MoUC2(012) slab [Pnma] by GGA-PBEsol => surface formation energy 3.0 J m-2
Sn7Be8TiAs16(102) slab [I-4] by r²SCAN (remark: may be polar) => surface formation energy 0.9 J m-2